PBE+D3(BJ) run on ordered GaSe0.5S0.5 [P-6m2, no. 187] finished: lattice parameter a = 3.695 Å, lattice parameter c = 15.65 Å, crystal density = 4.497 g/cm^3, average nearest-neighbor distance = 2.417 Å, shortest Ga–neighbor distance in the first coordination shell = 2.380 Å, longest Ga bond length in the first coordination shell = 2.459 Å
rSCAN run on NbW [P4/mmm], on the lattice of NbRu finished: near-Fermi-level density of states (DOS, window half-width ≈ 0.2 eV) = 0.523 states/eV per atom, mean Fermi speed = 9.271 10⁵ m/s
DFT-PBEsol run on Al2CoNi [P4/mmm, no. 123] finished: cell volume per atom = 11.5 A^3/atom
PBE+D3(BJ) run on NbW3S7Se [Pm], -2% uniaxial strain along [100] finished: cell volume per atom = 17.7 A^3/atom
LAK run on RuTa [R-3m, no. 166] finished: near-Fermi-level density of states (DOS, window half-width ≈ 0.2 eV) = 1.062 states/eV per atom, mean Fermi speed = 4.244 10⁵ m/s
DFT (r2SCAN) run on O6PbSrTi2 [P4/mmm, no. 123], under 2 GPa pressure finished: cell volume per atom = 12.0 A^3/atom
PET-OMat-S (machine-learned potential) run on ordered Al0.5Ga0.5Sb0.5As0.5 [Cm, no. 8] (remark: without LO-TO splitting) finished: highest-frequency Γ mode without LO–TO splitting = 344 cm^-1
AM05 run on ordered Sn0.125Si0.875 [P-43m, no. 215], -0.5% equibiaxial strain in (001) finished: E(ε) − E(0) = 0.529 meV atom⁻¹, average in-plane stress (tensile positive) = -0.742 GPa
DFT-PBEsol run on ordered In0.75Ga0.25N [Pc, no. 7] (remark: doubtful: the gap is so narrow that the bands may be crossed or inverted) finished: calculated band-gap energy = 0.05 eV
DFT-PBEsol run on HgSeSnTe [Pmm2, no. 25], -2% uniaxial strain parallel to [001] finished: cell volume per atom = 27.2 A^3/atom
RPBE+D3 run on cubic perovskite CaCsF3 (remark: doubtful) finished: directionally averaged hole effective mass (harmonic mean) = 3.563 m_e
DFT (LDA) run on K3Sb [Fm-3m, no. 225], under 2 GPa pressure finished: directionally averaged hole effective mass (harmonic mean) = 0.795 m_e
hybrid DFT (HSE06) run on ordered Ga0.5Al0.5N [P3m1, no. 156] finished: calculated band-gap energy = 3.85 eV
revPBE run on Ag2Al2CuIr [P-4m2, no. 115] finished: formation enthalpy = -0.09 eV/atom
DFT (LDA) run on 2H-CuInO2 [P6_3/mmc, no. 194], -3.6% equibiaxial strain in (0001) finished: E(ε) − E(0) = 22.64 meV atom⁻¹, average in-plane stress (tensile positive) = -7.994 GPa
PET-OMat-S (machine-learned potential) run on MoRu3Si3Zr2 [Amm2, no. 38], +1% uniaxial strain parallel to [100] finished: cell volume per atom = 15.4 A^3/atom
MACE-MPA-0 (machine-learned potential) run on SnGe [P63mc] finished: cell volume per atom = 28.6 A^3/atom
rVV10 run on AsClV [Amm2, no. 38], -3% equibiaxial strain in (100) finished: net magnetization = 0.02 μB per atom
DFT-PBE run on Zn7S4Se3 [R3m], R3m order with 29% unlike pairs finished: cell volume per atom = 21.6 A^3/atom
PET-OMat-S+D3(BJ) (machine-learned potential) run on ordered Hf0.5Zr0.5Se2 [C2/m, no. 12], +2.25% shear deformation between [010] and [001] finished: E(ε) − E(0) = 1.748 meV atom⁻¹, τ_shear = 1.017 GPa
hybrid DFT (HSE06) run on Li2TaNbO6 [R3], +2.25% shear strain between [11-20] and [0001] finished: calculated band-gap energy = 4.87 eV
DFT-PBE run on Cu2S4TiZn [Pmn2_1, no. 31] (remark: doubtful) finished: conduction-band effective mass = 1.79 m_e
DFT (r2SCAN) run on BiLi [P4/mmm, no. 123], +2.4% uniaxial strain parallel to [100] finished: calculated band-gap energy = 0.00 eV [expt.: unstrained BiLi (α, L1_0, P4/mmm): band gap = 0 eV (a metal, no gap)]
MACE-MPA-0 (machine-learned potential) run on CN2Zr3 [I4/mmm, no. 139] finished: incompressibility = 253 GPa